formula, space group, case, method, ionization energy [eV]
Ba4SbTe2Cl, I4/mmm, "(100) facet, thickness t = 6.9 Å", N12, 3.01
Rb2AsOF5, I4mm, "(100) facet, thickness t = 5.9 Å", HSE06, 7.28
ordered Mg0.5Cd0.5S, -, "(010) surface slab, ≈13-Å-thick layer", HISS, 6.14
CdHg3ZnTe5, Imm2, "(100) facet, thickness t = 6.8 Å", r²SCAN, 5.14
ordered HgSe0.5Te0.5, P-4m2, "(100) facet, thickness t = 6.7 Å", HSE06, 5.41
Rb2ZrBr6, Fm-3m, "(111) surface, 12.3 Å film", r²SCAN, 6.65
MgF2, Pbcn, "(010) surface, 5.6 Å film", GGA-PBEsol, 8.66
Pb2SnSe3, Cmmm, "(010) surface, 9.1 Å film", HISS, 4.51
MgAl2GeN4, I-42m, "(100) surface, 11.3 Å film", PBEsol+D3(BJ), 6.02
HfZrS3Se, C2/m, "2D slab, 5-layer stack", WC, 6.04
bismuth tantalate, Cm, "(010) facet, thickness t = 7.9 Å", GGA-PBEsol, 6.61
Ti2SnO6, P-31m, "(10-10) facet, thickness t = 13.0 Å", optPBE-vdW, 6.75
Cd5S3SeTe, Imm2, "(100) facet, thickness t = 8.5 Å", HSE06, 5.78
ZrPbO4, I41md, "(110) facet, thickness t = 9.8 Å", GGA-PBEsol, 7.66
hexagonal YH3O3, P63/m, "(0001) surface, 3.5 Å film", vdW-DF-cx, 5.92
MgBeSe2, P3m1, "(11-20) facet, thickness t = 7.8 Å", PBE0@PBE, 6.96